DFT results

[transition-state theory on PBEsol] lone Ru adatom on the Cr-alloyed Ta(110) surface, with Cr in 25% of top-layer sites (remark: not checked against measurements; the added element's arrangement is assumed; the prefactor is assumed, and may be tenfold off): k_ex per path, adatom ↔ surface atom (T = 25 °C) = 44 s⁻¹, k_ex per path, adatom ↔ surface atom (T = 100 °C) = 6100 s⁻¹
[transition-state theory on RPBE with r²SCAN+rVV10's prefactor] a single Ru adatom on Ir(100) (remark: the same calculation in r2SCAN+rVV10 missed its lab check on barriers; the prefactor is assumed, and may be tenfold off): k_ex per path, adatom ↔ surface atom (T = 25 °C) = 0.51 s⁻¹, k_ex per path, adatom ↔ surface atom (T = 100 °C) = 190 s⁻¹, k_ex per path, adatom ↔ surface atom (T = 250 °C) = 160000 s⁻¹, k_ex per path, adatom ↔ surface atom (T = 400 °C) = 6.6e+06 s⁻¹
[transition-state theory on r²SCAN+rVV10] individual Au atom on the (100) surface of Al (remark: this method missed its lab check on barriers; the prefactor is assumed, and may be tenfold off): k_ex per path, adatom ↔ surface atom (T = 25 °C) = 1.3e+06 s⁻¹, k_ex per path, adatom ↔ surface atom (T = 100 °C) = 2.5e+07 s⁻¹, k_ex per path, adatom ↔ surface atom (T = 250 °C) = 7.2e+08 s⁻¹, k_ex per path, adatom ↔ surface atom (T = 400 °C) = 4.6e+09 s⁻¹
[transition-state theory on r²SCAN+rVV10 with PBEsol's prefactor] a single Mo adatom on Cu(100) with Cr in a quarter of its top layer (remark: not checked against measurements; the program warned about an electronic state; functionals disagree on its spin; the added element's arrangement is assumed; the prefactor is assumed, and may be tenfold off): k_ex per path, adatom ↔ surface atom (T = 25 °C) = 170 s⁻¹, k_ex per path, adatom ↔ surface atom (T = 100 °C) = 25000 s⁻¹, k_ex per path, adatom ↔ surface atom (T = 250 °C) = 7.2e+06 s⁻¹, k_ex per path, adatom ↔ surface atom (T = 400 °C) = 1.7e+08 s⁻¹
[transition-state theory on PBEsol with r²SCAN+rVV10's prefactor] individual Mn atom on the (111) surface of Au (remark: the same calculation in r2SCAN+rVV10 missed its lab check on barriers; the prefactor is assumed, and may be tenfold off): k_ex per path, adatom ↔ surface atom (T = 25 °C) = 0.77 s⁻¹, k_ex per path, adatom ↔ surface atom (T = 100 °C) = 250 s⁻¹, k_ex per path, adatom ↔ surface atom (T = 250 °C) = 180000 s⁻¹, k_ex per path, adatom ↔ surface atom (T = 400 °C) = 7e+06 s⁻¹
[transition-state theory on PBEsol] individual Nb atom on the (211) surface of W (remark: the same calculation in r2SCAN+rVV10 missed its lab check on barriers; the prefactor is assumed, and may be tenfold off): k_ex per path, adatom ↔ surface atom (T = 25 °C) = 8.2e-22 s⁻¹, k_ex per path, adatom ↔ surface atom (T = 100 °C) = 4.5e-15 s⁻¹, k_ex per path, adatom ↔ surface atom (T = 250 °C) = 2.1e-07 s⁻¹, k_ex per path, adatom ↔ surface atom (T = 400 °C) = 0.0038 s⁻¹